Formula, Space group, Case, Functional, "Near-Fermi-level density of states (DOS, window half-width ≈ 0.2 eV) [states/eV per atom]"
PtTaNbTe6, "Cm, monoclinic", "(001) biaxial strain, ε = -1.5%", hybrid DFT (HSE06), 0.188
Sr2RuS4, I4/mmm, -, WC, 0.713